According to rev-vdW-DF2, AlClF* → AlCl* + F* on D0₂₃-ZrAl₃(110), Al-terminated (remark: this method missed its lab check) has a forward barrier E_a,fwd, referenced to the adsorbed reactant of 0.53 eV.